DFT results

1. HfCl4 adsorbed on 4H-SiC(0001), with one OH on each top Si atom, coverage 1.02 per nm², intact: r2SCAN+rVV10 (remark: an idealized termination) shortest nonbonded distance from adsorbate Hf to surface O 3.64 Å, largest change in Hf-Cl bond length on adsorption 0.006 Å